Calculated properties

Crystal  Symmetry  System  Functional  Remark  Result
amorphous Al2O3 between Mo(110) electrodes with 6.2 more O per nm²  -  Al atom (bonded to 4 O at 1.80 to 1.96 Å and 2 Mo at 2.70 to 2.78 Å; 1.6 Å from the defect's centre; 2.4 Å into the amorphous Al2O3 from the electrode's outer plane) at an O vacancy (1.2 Å outside the electrode's outer plane) in a stack  LAK ΔSCF on r2SCAN geometries  atoms' shifts narrowly missed their lab check; one small model of the interface; the stack has a lower, rebuilt form; the shift's zero is unsure by a few tenths of an eV; the frozen core made Al's shifts 12% off in test molecules  Al 2p CLS vs. the mean BE 3–5.5 Å from the metal in defect-free a-Al2O3 -1.67 eV
alpha-Al2O3  R-3c  interstitial Rh, charge +3, atom: Al with 6 O at 1.86 to 1.91 Å, 1 Rh at 2.25 Å and 1 Al at 2.30 Å, part of the defect  PBEsol ΔSCF on r2SCAN geometries  such values missed their lab check, which had only other elements  binding-energy shift of the Al 2p photoemission peak from its position in the defect-free material 1.45 eV
aluminum arsenide  -  Al antisite on the As site, charge -2, atom: Al with 4 Al at 2.44 to 2.45 Å, part of the defect  r2SCAN ΔSCF  such values missed their lab check, which had only other elements  binding-energy shift of the Al 2p photoemission peak from its position in the defect-free material -4.22 eV; initial-state contribution to the Al 2p core-level shift relative to the perfect crystal -3.93 eV; final-state contribution to the Al 2p core-level shift relative to the perfect crystal -0.29 eV
InGaZnO4  P2/m  Al on Ga's site next to Li on Zn's site, Ga and Zn ordered in rows, charge -1, atom: Al with 5 O at 1.80 to 1.98 Å, part of the defect  PBEsol ΔSCF on r2SCAN geometries  such values missed their lab check, which had only other elements  Al 2p binding energy minus that of aluminum substituting for gallium in charge state 0 -0.45 eV
Al2O3/GaN(0001) interface  -  Al atom (bonded to 4 O at 1.76 to 1.85 Å; 4.8 Å into the amorphous Al2O3 from the interface at the Ga face (0001) of GaN) in a stack  r2SCAN ΔSCF on HSE06 geometries  atoms' shifts narrowly missed their lab check; one small model of the interface; the glass has partly ordered; the frozen core made Al's shifts 12% off in test molecules  core-level shift (CLS) of Al 2p from its mean binding energy at interior sites of the amorphous Al2O3 0.38 eV
wurtzite ZnO  P63mc  Al on Zn's site next to Mg on Zn's site, charge +1, atom: Al with 4 O at 1.79 Å, part of the defect  HSE06 ΔSCF on r2SCAN geometries  such values missed their lab check, which had only other elements  Al 2p binding energy minus that of aluminum substituting for zinc in charge state +1 0.01 eV
Al2O3-covered, arsenic-terminated GaAs(001)  -  Al atom (bonded to 4 O at 1.73 to 1.85 Å; 1.9 Å into the amorphous Al2O3 from the interface) in a stack  HSE06 ΔSCF  atoms' shifts narrowly missed their lab check; one small model of the interface; the frozen core made Al's shifts 12% off in test molecules  core-level shift (CLS) of Al 2p from its mean binding energy at interior sites of the amorphous Al2O3 -0.36 eV
amorphous Al2O3 film on SnO(001)  -  Al atom (bonded to 6 O at 1.83 to 1.99 Å; 2.6 Å into the amorphous Al2O3 from the interface) in a stack  r2SCAN ΔSCF on HSE06+D3(BJ) geometries  atoms' shifts narrowly missed their lab check; one small model of the interface; the frozen core made Al's shifts 12% off in test molecules  core-level shift (CLS) of Al 2p from its mean binding energy at interior sites of the amorphous Al2O3 -0.45 eV
non-crystalline Al2O3 layer over a non-crystalline InGaZnO4 underlayer  -  Al atom (bonded to 5 O at 1.75 to 2.15 Å and 1 Cl at 2.26 Å; bonded to the added Cl; 2.9 Å into the amorphous Al2O3 from the interface) at an O vacancy with added Cl (charge +1; 5.2 Å into the amorphous Al2O3 from the interface) in a stack  r2SCAN ΔSCF on HSE06 geometries  atoms' shifts narrowly missed their lab check; one small model of the interface; the frozen core made Al's shifts 12% off in test molecules  Al 2p binding energy shift relative to the average inside the defect-free amorphous Al2O3 0.79 eV
non-crystalline Al2O3 layer over a non-crystalline InGaZn4O7 underlayer  -  Al atom (bonded to 5 O at 1.80 to 2.10 Å; 4.1 Å from the defect's centre; 3.1 Å into the amorphous Al2O3 from the interface) at an O vacancy with added 2 H (charge +4; 0.3 Å into the amorphous InGaZn4O7 from the interface) in a stack  HSE06 ΔSCF  atoms' shifts narrowly missed their lab check; one small model of the interface; includes a wider rearrangement of the stack; atoms move off their sites; the passivant doesn't stay bonded at the defect; the frozen core made Al's shifts 12% off in test molecules  Al 2p binding energy shift with respect to the same atom without the defect 1.85 eV
non-crystalline Al2O3 layer over a non-crystalline SiO2 underlayer  -  Al atom (bonded to 3 O at 1.73 to 1.87 Å and 1 Al at 2.58 Å; 1.2 Å from the defect's centre; 3.8 Å into the amorphous Al2O3 from the interface) at an O vacancy (charge 0; 4.4 Å into the amorphous Al2O3 from the interface) in a stack  PBEsol ΔSCF on HSE06 geometries  atoms' shifts narrowly missed their lab check; one small model of the interface; includes a wider rearrangement of the stack; atoms move off their sites; the frozen core made Al's shifts 12% off in test molecules  Al 2p binding energy shift with respect to the same atom without the defect -0.28 eV; Al 2p core-level shift in the initial-state approximation, with respect to the same atom in the absence of the defect 0.24 eV; ΔE_B^final(Al 2p), screening term only, vs. the same atom without the defect -0.52 eV
commensurately strained Al0.25Ga0.75N on (0001) GaN  -  Al atom (bonded to 4 N at 1.85 to 2.13 Å; 2.0 Å from the defect's centre; 0.7 Å into the Al0.25Ga0.75N from the interface at the Ga face (0001) of GaN) at interstitial H (charge +1; 2.7 Å into the Al0.25Ga0.75N from the interface at the Ga face (0001) of GaN) in a stack  r2SCAN ΔSCF on HSE06 geometries  atoms' shifts narrowly missed their lab check; one small model of the interface; the alloy is an ordered stand-in; the frozen core made Al's shifts 12% off in test molecules  Al 2p BE shift (reference: mean line position inside defect-free Al0.25Ga0.75N) 0.98 eV